{"compound": "CaGeF6", "space_group": "Fm-3m", "method": "r2SCAN", "incompressibility [GPa]": 66}
{"compound": "YSc₂In", "space_group": "P4/mmm", "method": "r2SCAN", "density of states at the Fermi energy [per eV per atom]": 0.81}
{"compound": "YIrIn", "space_group": "P6̄2m", "method": "r2SCAN", "mean Y Bader volume [Å^3]": 15.2, "mean Ir Bader volume [Å^3]": 28.1, "mean In Bader volume [Å^3]": 20.4}
{"compound": "La₁₀Si₃Sb₃", "space_group": "P6̄2m", "method": "r2SCAN", "DOS at EF with SOC [per eV per atom]": 0.70}
{"compound": "NdIr2B2", "space_group": "Fddd", "method": "r2SCAN", "per-atom electron population of the occupied Nd(5d) states": 2.0, "DOS-weighted average of E − EF over occupied Nd 5d states [eV]": -3.29, "per-atom electron population of the occupied Ir(5d) states": 7.8, "DOS-weighted average of E − EF over occupied Ir 5d states [eV]": -4.12, "per-atom electron population of the occupied B(2p) states": 2.5, "DOS-weighted average of E − EF over occupied B 2p states [eV]": -4.54}
{"compound": "K₂LiCdF₆", "space_group": "Fm3̄m", "method": "r2SCAN", "Bader partial charge averaged over K sites [e]": 0.90, "Bader partial charge averaged over Li sites [e]": 0.92, "Bader partial charge averaged over Cd sites [e]": 1.62, "Bader partial charge averaged over F sites [e]": -0.72}
{"compound": "Ba3LuCrS6", "space_group": "R-3c", "method": "r²SCAN+rVV10 shifted to the HSE06 gap", "lowest photon energy with direct absorption coefficient α_dir ≥ 1 μm⁻¹ [eV]": 2.97, "calculated energy difference ΔE (absorption onset minus band gap) [eV]": 0.04, "lowest photon energy with direct absorption coefficient α_dir ≥ 10 μm⁻¹ [eV]": 3.26, "direct contribution to the absorption coefficient at 589 nm [per μm]": 0.00, "ideal solar conversion efficiency of a 0.5 micron thick PV cell without phonon-assisted absorption [%]": 5.0}
{"compound": "CaCuScTe₃", "space_group": "Pnma", "method": "r²SCAN+rVV10", "Bader partial charge averaged over Ca sites [e]": 1.48, "Bader partial charge averaged over Cu sites [e]": 0.13, "Bader partial charge averaged over Sc sites [e]": 1.69, "Bader partial charge averaged over Te sites [e]": -1.10}
{"compound": "K₂CdSiO₄", "space_group": "Pca2₁", "method": "r²SCAN shifted to the HSE06 gap", "lowest photon energy with direct absorption coefficient α_dir ≥ 1 μm⁻¹ [eV]": 5.00, "calculated energy difference ΔE (absorption onset minus band gap) [eV]": 0.59, "lowest photon energy with direct absorption coefficient α_dir ≥ 10 μm⁻¹ [eV]": 5.56, "direct contribution to the absorption coefficient at 589 nm [per μm]": 0.00, "ideal solar conversion efficiency of a 0.5 micron thick PV cell without phonon-assisted absorption [%]": 0.0}
{"compound": "EuAg2SnS4", "space_group": "I222", "method": "r2SCAN", "maximum spin moment within an atomic sphere [Bohr magnetons]": 6.90}
{"compound": "Sr₄PS₂Cl", "space_group": "I4/mmm", "method": "HSE06", "calculated smallest valence-to-conduction band separation at the same k-point [eV]": 1.98, "calculated band gap in the presence of spin-orbit coupling [eV]": 1.95}
{"compound": "KHCl₂", "space_group": "I4/mcm", "method": "r²SCAN+rVV10", "shortest H–Cl bond length [angstrom]": 1.55, "shortest K–Cl bond length [angstrom]": 3.21}